DFT results

When Cd3Zn4SSe6 (Cm) (+1.5% uniaxial deformation along [010]) is calculated with DFT-HSE06, the maximum distance from Se to its first-shell neighbors is 2.655 Å and the average lateral strain is -0.462 %.
We ran DFT-r2SCAN on Ta2Se3 (P2_1/m) (-1.5% equibiaxial strain in (001)) and found that its maximum distance from Se to its first-shell neighbors is 2.988 Å and its strain perpendicular to the (001) plane is 1.063 %.
When Ti2AsPSe8 (C2/m) (-2.4% equibiaxial strain in (001)) is calculated with r²SCAN+D3(BJ), the maximum distance from Se to its first-shell neighbors is 2.623 Å and the strain perpendicular to the (001) plane is 0.980 %.
When SeOCl2 (P2_1/m) (at 0.5 GPa) is calculated with r²SCAN+D3(BJ), the maximum distance from Se to its first-shell neighbors is 1.610 Å and the volumetric strain is -4.232 %.
We ran HSE06+D3 on Se2S (P2_1) (remark: doubtful: two programs disagree under rev-vdW-DF2) and found that its maximum distance from Se to its first-shell neighbors is 2.346 Å.
We ran r²SCAN+rVV10 on MoSn2S4Se2 (C2/m) (+2% equibiaxial strain in (001)) and found that its maximum distance from Se to its first-shell neighbors is 2.697 Å and its strain perpendicular to the (001) plane is -2.389 %.
When Al2Ga2S5Se (C2) (+0.75% biaxial strain in the (001) plane) is calculated with DFT-HSE06, the maximum distance from Se to its first-shell neighbors is 2.571 Å and the strain perpendicular to the (001) plane is -0.457 %.
We ran HSE06+D3 on InSe (C2/m) (-1% uniaxial deformation along [100]) and found that its maximum distance from Se to its first-shell neighbors is 2.672 Å and its average lateral strain is 0.973 %.
When Pb2MgSe3 (Immm) (+3% biaxial strain in the (001) plane) is calculated with DFT-HSE06, the maximum distance from Se to its first-shell neighbors is 3.164 Å and the strain perpendicular to the (001) plane is -1.920 %.
When Cs2SnPbSe6 (P1) (+2% biaxial strain in the (001) plane) is calculated with DFT-r2SCAN, the maximum distance from Se to its first-shell neighbors is 2.855 Å.
When Rb2Ag2ZrSe4 (C222) (at 1 GPa) is calculated with DFT-HSE06, the maximum distance from Se to its first-shell neighbors is 2.677 Å and the volumetric strain is -4.364 %.
When Ge4SeTe3 (Cm) (-1.2% biaxial strain in the (001) plane) is calculated with DFT-HSE06 (remark: doubtful: two programs disagree under PBEsol), the maximum distance from Se to its first-shell neighbors is 2.643 Å.
When SrSn2Se3 (Immm) (-2.4% uniaxial deformation along [010]) is calculated with DFT-HSE06, the maximum distance from Se to its first-shell neighbors is 3.120 Å and the average lateral strain is 0.260 %.
We ran DFT-HSE06 on LaAlTeSe (Pm) (-0.75% uniaxial strain along [010]) and found that its maximum distance from Se to its first-shell neighbors is 2.585 Å and its average lateral strain is 0.235 %.
We ran DFT-HSE06 on CdZn4S2Se3 (Imm2) and found that its maximum distance from Se to its first-shell neighbors is 2.624 Å.
We ran DFT-r2SCAN on Zn3SSeTe (Imm2) (-3% uniaxial deformation along [010]) and found that its maximum distance from Se to its first-shell neighbors is 2.460 Å and its average lateral strain is 0.868 %.
When Ag4Tl4S6TeSe (P1) (+3.6% uniaxial deformation along [001]) is calculated with DFT-PBEsol, the maximum distance from Se to its first-shell neighbors is 2.686 Å and the average lateral strain is -1.361 %.
We ran HSE06+D3 on HfSe3 (P21/m) (+1.5% uniaxial strain along [010]) and found that its maximum distance from Se to its first-shell neighbors is 2.853 Å and its average lateral strain is -0.367 %.
We ran DFT-r2SCAN on Cd3HgSe4 (Pm) (-3.6% equibiaxial strain in (100)) and found that its maximum distance from Se to its first-shell neighbors is 2.655 Å and its strain perpendicular to the (100) plane is 3.286 %.
When Ga2TeSe (Ima2) (+3% equibiaxial strain in (001)) is calculated with DFT-HSE06, the maximum distance from Se to its first-shell neighbors is 2.452 Å and the strain perpendicular to the (001) plane is -2.456 %.
When Ge3Se2S (Amm2) (-1.6% biaxial strain in the (001) plane) is calculated with r²SCAN+rVV10, the maximum distance from Se to its first-shell neighbors is 2.741 Å and the strain perpendicular to the (001) plane is 1.018 %.
When Zn4SSe2Te (Pmm2) (at 2 GPa) is calculated with DFT-PBEsol, the maximum distance from Se to its first-shell neighbors is 2.437 Å and the volumetric strain is -2.894 %.
We ran DFT-r2SCAN on Cu3AsS2Se2 (Fmm2) (+1.6% equibiaxial strain in (100)) and found that its maximum distance from Se to its first-shell neighbors is 2.441 Å and its strain perpendicular to the (100) plane is -1.292 %.
When Pb4Sn2S3Se3 (Cm) (-1% biaxial strain in the (100) plane) is calculated with DFT-HSE06, the maximum distance from Se to its first-shell neighbors is 3.211 Å and the strain perpendicular to the (100) plane is 0.865 %.
We ran DFT-r2SCAN on PbSn2Se3 (Immm) (+0.75% equibiaxial strain in (001)) and found that its maximum distance from Se to its first-shell neighbors is 3.083 Å and its strain perpendicular to the (001) plane is -0.545 %.
When Nb2SeS (Cm) (-2% equibiaxial strain in (001)) is calculated with DFT-r2SCAN, the maximum distance from Se to its first-shell neighbors is 2.687 Å and the strain perpendicular to the (001) plane is 1.717 %.
When BeSe2 (Pnnm) (at 6 GPa) is calculated with DFT-HSE06, the maximum distance from Se to its first-shell neighbors is 2.401 Å and the volumetric strain is -6.548 %.
When Sn2MnSe3S3 (Cm) (+0.5% biaxial strain in the (001) plane) is calculated with r²SCAN+rVV10, the maximum distance from Se to its first-shell neighbors is 2.674 Å.
We ran DFT-PBEsol on VSnS3Se (Ima2) (+2% equibiaxial strain in (001)) and found that its maximum distance from Se to its first-shell neighbors is 2.889 Å and its strain perpendicular to the (001) plane is -0.873 %.
When Mo3S4Se2 (Cm) (at 4 GPa) is calculated with HSE06+D3, the maximum distance from Se to its first-shell neighbors is 2.492 Å and the volumetric strain is -7.528 %.
When ZrSeTe (I2_12_12_1) (+0.5% uniaxial deformation along [010]) is calculated with DFT-HSE06, the maximum distance from Se to its first-shell neighbors is 2.530 Å and the average lateral strain is -0.100 %.
When C6H3F5O3Se (P-1) (at 1.5 GPa) is calculated with r²SCAN+D3(BJ), the maximum distance from Se to its first-shell neighbors is 1.956 Å and the volumetric strain is -7.455 %.